{"formula": "In3AlPAs3", "sg": "#156", "xc": "DFT-PBEsol", "lowest optical phonon at the zone centre (negative if imaginary) [cm⁻¹]": 36.88}
{"formula": "Al3InN4", "sg": "#215", "xc": "DFT-PBE", "lowest optical phonon at the zone centre (negative if imaginary) [cm⁻¹]": 192.4}
{"formula": "SnGe3", "sg": "#115", "case": "under biaxial strain of +2% in the (100) plane", "xc": "DFT (LDA)", "lowest optical phonon at the zone centre (negative if imaginary) [cm⁻¹]": 67.42}
{"formula": "SnSi2Ge3", "sg": "#156", "case": "+1% strain along the [0001] axis, no transverse cell relaxation", "xc": "DFT (LDA)", "lowest optical phonon at the zone centre (negative if imaginary) [cm⁻¹]": 50.39}